Calculated properties

Q: What does r2SCAN on HSE06 geometries give for Al on Si's site next to Hf on Si's site in alpha-quartz SiO2 [P3221] (charge 0, spin 1/2, about C1 symmetry, nucleus: Hf with 4 O at 1.90 to 2.01 Å, part of the defect, 2.01 Å from the atom with the most spin) (remark: HSE06, which gave the structure, may spread the hole too far)?
A: The spin-up minus spin-down electron count in the atom's Voronoi cell is -0.005 electrons.

Q: What does DD-PBE0 on HSE06 geometries give for Al on Hf's site next to F on O's site in HfO2 [Pca21] (charge -1, spin 1/2, on the O site with 3 Hf at a mean 2.10 Å, about C1 symmetry, nucleus: Hf with 6 O at 2.05 to 2.38 Å and 1 F at 2.47 Å, with the most spin) (remark: this charge is never the stable one; the electron may be partly the host's own)?
A: The spin-up minus spin-down electron count in the atom's Voronoi cell is 0.264 electrons.

Task: estimate the r2SCAN on HSE06 geometries result for a substitutional Co impurity at the B site (Co$_\text{B}$) in zinc-blende BN (charge -1, spin 3/2, about Td symmetry, nucleus: Co with 4 N at 1.82 Å, part of the defect and with the most spin).
Answer: spin-up minus spin-down electron count in the atom's Voronoi cell 2.273 electrons

Q: What does r2SCAN on HSE06 geometries give for a substitutional N impurity at the P site adjacent to a H interstitial defect (N$_\text{P}$–H$_\text{i}$) in InP (charge 0, spin 1/2, about C3v symmetry, nucleus: In with 4 P at 2.55 to 2.56 Å, 4.07 Å from the atom with the most spin, mean of 3 alike)?
A: The spin-up minus spin-down electron count in the atom's Voronoi cell is 0.018 electrons.